Computed values

Within r2SCAN, the (122) surface plane of Ti₆GaSb (#38) is found to have an E_surf of 1.6 J m⁻².